glassy In2O3, In atom (with a share of the trapped electrons; neighbours O at 2.14, 2.17 and 2.18 Å; H at 2.08 Å; nearest metal In at 2.85 Å; 1.69 Å from the defect) at an O vacancy holding one H (charge -1; as H on metal; the missing O was bonded to 3 In; nearest metals In at 1.7 Å, In at 1.9 Å, In at 2.2 Å, In at 3.3 Å and In at 3.7 Å) by r2SCAN ΔSCF (remark: not checked against measurements; a learned potential made the glass; the structure isn't a minimum in HSE06; it may ionize in a larger cell; metals trap two of the electrons, and in HSE06 such forms are almost never as stable as charge +1; without the cell's charged background, about 0.2 eV higher per unit of positive charge) → In 3d chemical shift in binding energy, referenced to the average of all In sites in the defect-free film -0.21 eV
amorphous 3:2:1 indium-gallium-zinc oxide, In atom (with a share of the trapped electrons; neighbours O at 2.16, 2.18, 2.22, 2.33 and 2.50 Å; nearest metal In at 2.90 Å; 1.94 Å from the defect) at an O vacancy (charge 0; the missing O was bonded to 3 In; nearest metals In at 1.9 Å, In at 1.9 Å, In at 2.5 Å, In at 3.0 Å and Ga at 3.4 Å) by HSE06 ΔSCF on r2SCAN geometries (remark: not checked against measurements; a learned potential made the glass) → In 3d chemical shift in binding energy, referenced to the average of all In sites in the defect-free film -0.34 eV
a-In-Ga-O (cation ratio In:Ga = 3:1), In atom (with a share of the trapped electrons; neighbours O at 2.11, 2.15, 2.15 and 2.21 Å; nearest metal In at 2.86 Å; 3.98 Å from the defect) at interstitial H (charge -1; as a hydroxyl; nearest metals In at 2.5 Å, In at 2.6 Å, In at 2.8 Å, In at 3.0 Å and In at 3.3 Å) by HSE06 ΔSCF on r2SCAN geometries (remark: not checked against measurements; a learned potential made the glass; it may ionize in a larger cell; metals trap two of the electrons, and in HSE06 such forms are almost never as stable as charge +1; without the cell's charged background, about 0.2 eV higher per unit of positive charge) → In 3d chemical shift in binding energy, referenced to the average of all In sites in the defect-free film -0.28 eV
CuAu-I ordered In0.5Ga0.5As, Ga-site Ru, In and Ga in alternate (001) planes (the real alloy is mostly random), charge +1, atom: In with 4 As at 2.62 to 2.67 Å, 4.2 Å from the defect by r2SCAN ΔSCF (remark: such values missed their lab check, which had only other elements; one k-point can split like atoms by about 0.3 eV) → In 3d core-level shift relative to the perfect crystal 0.13 eV, initial-state term of ΔEB(In 3d) (defective minus perfect crystal) 0.19 eV, final-state term of the In 3d CLS (referenced to the defect-free bulk) -0.06 eV
a-In-Zn-O (cation ratio In:Zn = 5:1), In atom (with a share of the trapped electrons; neighbours O at 2.11, 2.14, 2.19 and 2.27 Å; nearest metal In at 2.87 Å; 4.05 Å from the defect) at interstitial H (charge -1; as a hydroxyl; nearest metals Zn at 2.5 Å, Zn at 2.6 Å, In at 2.7 Å, In at 2.7 Å and In at 2.8 Å) by LAK ΔSCF on r2SCAN geometries (remark: not checked against measurements; a learned potential made the glass; it may ionize in a larger cell; metals trap two of the electrons, and in HSE06 such forms are almost never as stable as charge +1; without the cell's charged background, about 0.2 eV higher per unit of positive charge) → In 3d chemical shift in binding energy, referenced to the average of all In sites in the defect-free film -0.55 eV
a-In-Ga-O (cation ratio In:Ga = 2:1), In atom (with a share of the trapped electrons; neighbours O at 2.24, 2.24, 2.27, 2.35 and 2.36 Å; nearest metal In at 2.97 Å; 2.15 Å from the defect) at an O vacancy (charge 0; the missing O was bonded to 4 In; nearest metals In at 1.6 Å, In at 2.2 Å, In at 2.2 Å, In at 2.6 Å and In at 3.6 Å) by r2SCAN ΔSCF (remark: not checked against measurements; a learned potential made the glass) → In 3d chemical shift in binding energy, referenced to the average of all In sites in the defect-free film 0.01 eV
a-In-Zn-O (cation ratio In:Zn = 1:1), metal atom (of those within 4 Å) whose 1s level changes most at interstitial H (charge +1) by r2SCAN ΔSCF (remark: not checked against measurements; a learned potential made the glass; without the cell's charged background, about 0.2 eV higher per unit of positive charge; some sites include a lasting rearrangement of the glass) → average In 3d binding energy shift for 14 sites occupied by In, with respect to the In average in the defect-free film 0.22 eV, lowest In 3d chemical shift from the mean indium binding energy in the defect-free film (14 sites where the atom is indium) 0.01 eV, In 3d core-level binding energy shift relative to the In average in the defect-free film (maximum over 14 sites where the atom is In) 0.49 eV, In 3d core-level shift (CLS) averaged over the 5 sites with 5 O as bonded neighbours and referenced to the mean In binding energy in the defect-free film 0.19 eV, In 3d core-level shift (CLS) averaged over the 8 sites with 6 O as bonded neighbours and referenced to the mean In binding energy in the defect-free film 0.21 eV
amorphous 2:1:1 indium-gallium-zinc oxide, In atom (neighbours O at 2.16, 2.18, 2.22, 2.24 and 2.37 Å; H at 1.77 Å; nearest metal Ga at 2.89 Å; 1.77 Å from the defect) at interstitial H (charge -1; as H on metal; nearest metals In at 1.8 Å, In at 2.7 Å, Zn at 2.8 Å, Zn at 2.9 Å and Zn at 3.5 Å) by LAK ΔSCF on r2SCAN geometries (remark: not checked against measurements; a learned potential made the glass; usually not the lowest form at this charge; without the cell's charged background, about 0.2 eV higher per unit of positive charge) → In 3d chemical shift in binding energy, referenced to the average of all In sites in the defect-free film -0.10 eV
a-In-Ga-O (cation ratio In:Ga = 1:1), In atom (with a share of the trapped electrons; neighbours O at 2.18, 2.22, 2.31, 2.40 and 2.51 Å; nearest metal Ga at 2.86 Å; 1.98 Å from the defect) at an O vacancy with one H 2.1 Å away (charge -1; as H on metal; the missing O was bonded to 2 In and 1 Ga; the metals nearest to the vacant site are Ga at 1.6 Å, In at 2.0 Å, In at 2.2 Å, In at 3.7 Å and Ga at 3.7 Å) by r2SCAN ΔSCF (remark: not checked against measurements; a learned potential made the glass; it may ionize in a larger cell; metals trap two of the electrons, and in HSE06 such forms are almost never as stable as charge +1; without the cell's charged background, about 0.2 eV higher per unit of positive charge) → In 3d chemical shift in binding energy, referenced to the average of all In sites in the defect-free film -0.23 eV
amorphous 1:1:2 indium-gallium-zinc oxide, In atom (with a share of the trapped electrons; neighbours O at 2.11, 2.12, 2.25 and 2.44 Å; nearest metal Ga at 2.67 Å; 4.56 Å from the defect) at interstitial H (charge -1; as a hydroxyl; nearest metals Zn at 2.5 Å, Zn at 2.6 Å, Zn at 2.6 Å, Zn at 2.6 Å and In at 2.7 Å) by LAK ΔSCF on r2SCAN geometries (remark: not checked against measurements; a learned potential made the glass; it may ionize in a larger cell; metals trap two of the electrons, and in HSE06 such forms are almost never as stable as charge +1; includes a lasting rearrangement of the glass; without the cell's charged background, about 0.2 eV higher per unit of positive charge) → In 3d chemical shift in binding energy, referenced to the average of all In sites in the defect-free film -0.31 eV
amorphous InGaZnO4 of low density (5.53 g/cm³), In atom (with a share of the trapped electrons; neighbours O at 2.17, 2.22 and 2.22 Å; nearest metal Zn at 3.07 Å; 1.48 Å from the defect) at an O vacancy with one H 2.6 Å away (charge -1; as H on metal; the missing O was bonded to 2 In and 1 Zn; the metals nearest to the vacant site are In at 1.5 Å, In at 1.9 Å, Zn at 3.3 Å, Zn at 3.4 Å and Zn at 3.5 Å) by r2SCAN ΔSCF (remark: not checked against measurements; a learned potential made the glass; the structure isn't a minimum in HSE06; metals trap two of the electrons, and in HSE06 such forms are almost never as stable as charge +1; without the cell's charged background, about 0.2 eV higher per unit of positive charge) → In 3d chemical shift in binding energy, referenced to the average of all In sites in the defect-free film -0.06 eV
a-In-Zn-O (cation ratio In:Zn = 1:3), In atom (with a share of the trapped electrons; neighbours O at 2.14, 2.15, 2.26 and 2.42 Å; nearest metal In at 2.84 Å; 2.02 Å from the defect) at an O vacancy holding one H (charge -1; as H on metal; the missing O was bonded to 3 In and 1 Zn; nearest metals In at 1.6 Å, In at 2.0 Å, Zn at 2.3 Å, In at 2.7 Å and In at 3.6 Å) by HSE06 ΔSCF on r2SCAN geometries (remark: not checked against measurements; a learned potential made the glass; it may ionize in a larger cell; metals trap two of the electrons, and in HSE06 such forms are almost never as stable as charge +1; without the cell's charged background, about 0.2 eV higher per unit of positive charge) → In 3d chemical shift in binding energy, referenced to the average of all In sites in the defect-free film -0.63 eV
amorphous 1:3:2 indium-gallium-zinc oxide, In atom (with a share of the trapped electrons; neighbours O at 2.28, 2.30, 2.31 and 2.40 Å; nearest metal Ga at 2.81 Å; 3.18 Å from the defect) at interstitial H (charge -1; as a hydroxyl; nearest metals Zn at 2.7 Å, Ga at 2.7 Å, Ga at 2.9 Å, In at 2.9 Å and Ga at 3.2 Å) by LAK ΔSCF on r2SCAN geometries (remark: not checked against measurements; a learned potential made the glass; metals trap two of the electrons, and in HSE06 such forms are almost never as stable as charge +1; without the cell's charged background, about 0.2 eV higher per unit of positive charge) → In 3d chemical shift in binding energy, referenced to the average of all In sites in the defect-free film -0.33 eV
amorphous In-Ga oxide (In:Ga = 1:2), In atom (neighbours O at 2.04, 2.07, 2.13, 2.23, 2.33 and 2.59 Å; nearest metal Ga at 3.15 Å; 2.71 Å from the defect) at interstitial H (charge +1; as a hydroxyl; nearest metals Ga at 2.5 Å, Ga at 2.7 Å, Ga at 2.7 Å, In at 2.7 Å and Ga at 3.3 Å) by r2SCAN ΔSCF (remark: not checked against measurements; a learned potential made the glass; without the cell's charged background, about 0.2 eV higher per unit of positive charge) → In 3d chemical shift in binding energy, referenced to the average of all In sites in the defect-free film 0.01 eV
amorphous 4:2:3 indium-gallium-zinc oxide, metal atom (of those within 4 Å) whose 1s level changes most at interstitial H (charge +1) by r2SCAN ΔSCF (remark: not checked against measurements; a learned potential made the glass; without the cell's charged background, about 0.2 eV higher per unit of positive charge; some sites aren't minima in HSE06; some sites include a lasting rearrangement of the glass) → average In 3d binding energy shift for 10 sites occupied by In, with respect to the In average in the defect-free film 0.15 eV, lowest In 3d chemical shift from the mean indium binding energy in the defect-free film (10 sites where the atom is indium) -0.42 eV, In 3d core-level binding energy shift relative to the In average in the defect-free film (maximum over 10 sites where the atom is In) 0.39 eV, In 3d core-level shift (CLS) averaged over the 6 sites with 5 O as bonded neighbours and referenced to the mean In binding energy in the defect-free film 0.17 eV
non-crystalline Al2O3 layer over a non-crystalline InGaZn4O7 underlayer, In atom (bonded to 6 O at 2.13 to 2.31 Å; bonded to the added O; 0.7 Å into the amorphous InGaZn4O7 from the interface) at interstitial O (charge 0; 1.4 Å into the amorphous Al2O3 from the interface) in a stack by r2SCAN ΔSCF on HSE06 geometries (remark: atoms' shifts narrowly missed their lab check; one small model of the interface; includes a wider rearrangement of the stack; atoms move off their sites) → In 3d binding energy shift with respect to the same atom without the defect -0.03 eV